First-principles data

MPB, on r2SCAN with the gap of HSE06 predicts that tetragonal BaWO₄ has a least pitch of two waveguides at 450 nm of 939 nm.

MPB, on r2SCAN with the gap of HSE06 predicts that Y₄Zr₃O₁₂ (P-1, no. 2) has a least pitch of two waveguides at 450 nm of 802 nm.

MPB, on r2SCAN with the gap of HSE06 predicts that CaSnO3 (I4/mcm) has a least pitch of two waveguides at 450 nm of 893 nm.